CrCo5 (P4/mmm) | PBEsol | heat of formation: 0.05 eV/atom
BaAu₂Al₂ (P4/nmm), 2 GPa | PET-MAD-S 1.6 (machine-learned potential) | volume: 22.1 Å³/atom
Y₂Pt₄ZnGa₃ (P-4m2), uniaxial [110] strain of -3.6% | PBEsol+SOC | mean density of states in a window of roughly ±0.2 eV centred on E_F: 0.432 states/eV per atom
Ti₃Au₃Zn₃Al₂Ga (P-1), ordered, space group P-1, 67% unlike pairs | r2SCAN | mean density of states in a window of roughly ±0.4 eV centred on E_F: 0.549 states/eV per atom
Ta₃Co₇NiAl (P3m1) | PBEsol | volume: 12.0 Å³/atom
FePt6Cu (P4/mmm) | PBEsol | c11: 348.3 GPa | c12: 207.1 GPa | c13: 219.5 GPa | c33: 345.3 GPa | c44: 123.3 GPa | VRH Poisson's ratio: 0.338
W₄C₃ (R-3m), lattice fixed to that of V₄C₃ | PBEsol | bulk modulus B_0: 683 GPa
Mo₂CoGe (F-43m) | LDA | mean density of states in a window of roughly ±0.2 eV centred on E_F: 0.856 states/eV per atom | average v_F: 2.529 10⁵ m/s | spin polarisation in the vicinity of the Fermi level: 40.23 % | largest single-site spin moment (m_max): 0.577 μ_B
SrPd4O8 (R-3m) | SCAN+rVV10 (remark: doubtful: the cells may be in different spin or electronic states, so their differences needn't come from the stated change) | mean density of states in a window of roughly ±0.4 eV centred on E_F: 0.776 states/eV per atom
In4SnSb2Se (Ama2) | TPSSh (remark: doubtful: it includes the strain energy of another functional's geometry) | total-energy difference E − E(ordered I-42m): 8.591 meV atom⁻¹
Mn7Os (I4/mmm) | PBEsol | volume: 11.1 Å³/atom
Y₆HgIn₅ (Cmmm) | MACE-MPA-0 (machine-learned potential) (remark: without LO-TO splitting) | ω_max(Γ): 152 1/cm